Compound, Symmetry, Theory, Relative energy vs. the P3121 polymorph [meV atom⁻¹]
Se, C2/m, PBE+D3(BJ), 98.41